Computed values

[optB88-vdW//rev-vdW-DF2] (CH₃)₃CN-elimination step of adsorbed Mo((CH₃)₃CN)2(N(CH₃)₂)2 on Mo(321) at an Al areal density of 5.4 nm⁻², yielding Mo((CH₃)₃CN)(N(CH₃)₂)2* and (CH₃)₃CN*, 1.67 nm² cell (remark: the same calculation in rev-vdW-DF2 missed its lab check on clean surfaces' barriers): activation barrier from the adsorbed reactant = 0.17 eV, energy of the transition state relative to the gas-phase reactant = -2.86 eV
[rev-vdW-DF2] the reaction MoCl4* → MoCl3* + Cl* on Si-terminated tetragonal MoSi2(112) precovered with 6.5 CH3 per nm², 1.24 nm² cell (remark: this method missed its lab check on clean surfaces' barriers; the surface itself rearranges; the layer rearranges into a higher form than its reference, and a lower one may exist; the layer has a lower arrangement that the search missed; may include a further rebuilding of the surface): activation barrier from the adsorbed reactant = 0.34 eV